- indium gallium oxide (amorphous, 1 In per 5 Ga), H on metal at an O vacancy holding two H (charge 0): r2SCAN (remark: such values missed their lab check, which had only other elements; a learned potential made the glass; some sites include a lasting rearrangement of the glass) magnitude of the ²H NQCC C_Q, 16-site average 0.070 MHz, ²H nuclear quadrupole coupling constant C_Q (absolute value, minimum over 16 sites) 0.039 MHz, ²H C_Q magnitude (max. of 16 sites) 0.101 MHz, 1σ spread in the magnitude of C_Q(²H) across 16 sites 0.020 MHz, magnitude of the ²H quadrupole coupling constant C_Q (e²qQ/h), mean of 5 sites bonded to 1 Ga 0.074 MHz, magnitude of the ²H quadrupole coupling constant C_Q (e²qQ/h), mean of 7 sites bonded to 2 Ga 0.070 MHz
- reaction Rh(Me-amd)(CO)* → Rh(Me-amd)* + CO* on Si-terminated MnP-type RhSi(011) (axes b < a < c) precovered with 15.2 Si per nm², 1.58 nm² cell, Me-amd: N,N'-dimethylacetamidinate: RPBE//rev-vdW-DF2 (remark: the surface itself rearranges; an adsorbed state may be short-lived; the barrier may be far too high, as the path may not begin at the reactant's lowest pose) forward activation barrier from the adsorbed reactant 0.87 eV
- h-boron nitride (space group #194), pair made of a carbon atom occupying a boron lattice site and a boron vacancy, at the measured lattice, charge -1, spin 1/2, about Cs symmetry, nucleus: B with 3 N at 1.40 to 1.49 Å, 3.75 Å from the atom with the most spin: r²SCAN on HSE06 geometries (remark: in a test radical the isotropic part was over 25% off the all-electron value) isotropic hyperfine parameter a for ¹¹B 6.89 MHz, ¹¹B anisotropic hyperfine constant b (A∥ = a + 2b) 5.08 MHz
- MoOCl<sub>4</sub>* → MoCl<sub>4</sub>* + O* over Si-terminated tetragonal MoSi<sub>2</sub>(112) in the presence of 3.2 N(CH<sub>3</sub>)<sub>2</sub> per nm², 1.24 nm² of surface per periodic cell: harmonic transition-state theory on optB88-vdW//rev-vdW-DF2 (remark: the same calculation in rev-vdW-DF2 missed its lab check on clean surfaces' barriers; only an estimate, as no saddle converged; may be too fast, as any rise to the separated fragments isn't counted) log10 k<sub>f</sub>(200 °C) in s⁻¹ 12.3, log10 k<sub>f</sub>(300 °C) in s⁻¹ 12.2, log10 k<sub>f</sub>(400 °C) in s⁻¹ 12.2, log₁₀ of the reaction probability per gas-surface collision at 300 °C, without blocking by the layer 0.0
- baddeleyite (zirconium dioxide), pair made of a magnesium atom occupying a zirconium lattice site and a niobium atom occupying a zirconium lattice site, charge -2, spin 1/2, about C1 symmetry, nucleus: Nb with 7 O at 1.99 to 2.28 Å, part of the defect and with the most spin: HSE06 (remark: not checked against measurements) eQV_zz/h of the ⁹³Nb nucleus 127 MHz, η<sub>EFG</sub> 0.70
- aqueous-phase process [Ce(H<sub>2</sub>O)<sub>8</sub>]³⁺ + C<sub>2</sub>H<sub>4</sub>O<sub>7</sub>P<sub>2</sub>⁴⁻ → [Ce(C<sub>2</sub>H<sub>4</sub>O<sub>7</sub>P<sub>2</sub>)(H<sub>2</sub>O)<sub>4</sub>]⁻ + 4 H<sub>2</sub>O, ligand, in any protonation state: 1-hydroxyethane-1,1-diphosphonate: r²SCAN-D4/SMD//B3LYP-D4 with 12 explicit outer waters (remark: the same calculation in ωB97M-V/SMD missed its lab check; the method's mean absolute error on like measurements is 2.9 log units; Ce's f orbital was held fixed, which can move it by several kJ/mol) log10 K<sub>assoc</sub> at T = 25 °C 18.1
- reaction of HF<sub>2</sub>⁻(aq) with the low-k SiOCH model cluster Si(CH<sub>3</sub>)(OH)<sub>2</sub>-CH<sub>3</sub> that cleaves the Si–C bond, plus 3 explicit H2O, etchant conc. 1 M, proceeding associatively: r²SCAN-D4/SMD//B3LYP-D4 (remark: this method missed its lab check) relative Gibbs energy of the pre-reactive complex (25 °C, separated reactants as zero) 7.8 kJ mol⁻¹, relative Gibbs energy of TS1 (Si-F formation, 25 °C, separated reactants taken as zero) 64.6 kJ mol⁻¹, ΔG(INT) vs. separated reactants (adduct, 25 °C) 60.3 kJ mol⁻¹, ΔG<sub>TS2</sub> relative to the free reactants (Si-C breaking with H transfer, T = 25 °C) 141.9 kJ mol⁻¹, Gibbs free energy of the product complex relative to the separated reactants at 25 °C -100.7 kJ mol⁻¹
- α-cristobalite SiO2(101) with 4.9 single silanols per nm², reaction O-SiHCl2* + H2O → O-SiCl2(OH)* + H2 (co-reactant's ligand exchange; following O-H* + SiHCl3 → O-SiHCl2* + HCl; the grafted Si is bonded to one O of the surface), 1.63 nm² cell: r²SCAN+rVV10 zero-point vibrational energy (ZPVE) correction to the barrier from the adsorbed state -0.10 eV, zero-point energy correction to the transition-state energy relative to the separated reactants 0.01 eV, ΔZPE of adsorption prior to reaction 0.11 eV, change in zero-point energy from isolated reactants to isolated products -0.13 eV